Calculated properties

At the r2SCAN+rVV10 level, Cl1 Ni1 O3 Sr2(100) surface (P4/nmm, tetragonal) (5.7 Å film) (remark: doubtful: it includes the strain energy of another functional's geometry) shows a γ_surf of 1.1 J m⁻².

At the DFT-HSE06 level, a (10-10)-oriented surface of Zr-Pt-Pd-Zn compound Zr3Pt2PdZn3 (P-62m, hexagonal) (12.4 Å film) (remark: doubtful: it includes the strain energy of another functional's geometry) shows a γ_surf of 2.1 J m⁻².

According to DFT-r2SCAN, a (11-20)-oriented surface of titanium iron cobalt antimonide (Ti2FeCoSb2) (R3m, rhombohedral) (8.2 Å film) (remark: doubtful) has a γ_surf of 1.7 J m⁻².

At the DFT-PBEsol level, the (100) surface of Sc4GeS3 (I4/mmm) (13.1 Å film) shows a γ_surf of 0.7 J m⁻².